DFT results

[PET-OMAD-S (machine-learned potential)] CaAg6Ga4 in P-6m2, gold-on-silver substitution (10-fold site), substituted fraction x = 1/18: substitution energy = -0.51 eV
[N12] rubidium hexabromotitanate(IV) in Fm-3m, indium-on-titanium substitution, substituted fraction x = 1/4 (remark: doubtful: it includes the strain energy of another functional's geometry): substitution energy = 3.14 eV
[hybrid DFT (HSE06)] anti-ThCr2Si2-type La2BiO2, tantalum-on-bismuth substitution, substituted fraction x = 1/5: substitution energy = 5.27 eV
[DFT-PBEsol] BeHg3Te4 in P-43m, aluminum-on-mercury substitution, substituted fraction x = 1/12 (remark: doubtful: two programs disagree under PBEsol): substitution energy = -0.29 eV
[DFT-PBEsol] rubidium chloride in R3m, selenium-on-chlorine substitution (site 2 of 2), substituted fraction x = 1/14: substitution energy = 3.42 eV
[DFT-PBEsol] Ga4NAs2Sb in I-4, oxygen-on-nitrogen substitution, substituted fraction x = 1/4: substitution energy = -1.66 eV
[r²SCAN+rVV10] trirutile Ta2VO6, platinum-on-tantalum substitution, substituted fraction x = 1/8 (remark: not the ground state): substitution energy = 7.09 eV
[MACE-MPA-0 (machine-learned potential)] Ca2Cu4Si3P in P4mm, C substituting for P, 1 in 4: substitution energy = 3.17 eV
[DFT (LDA)] Pb2SnSTe2 in P-3m1, phosphorus-on-sulfur substitution, substituted fraction x = 1/4 (remark: doubtful): substitution energy = 1.42 eV
[hybrid DFT (HSE06)] Ti2Pt9Ge in P4/mmm, copper-on-platinum substitution (site 1 of 4), substituted fraction x = 1/18: substitution energy = 0.31 eV
[DFT-PBEsol] GaAl3N2P2 in P3m1, zinc-on-gallium substitution, substituted fraction x = 1/4: substitution energy = 0.21 eV
[r²SCAN+SOC] Y5Rh2Au in Fmmm, indium-on-gold substitution, substituted fraction x = 1/4 (remark: doubtful: it includes the strain energy of another functional's geometry): substitution energy = 0.60 eV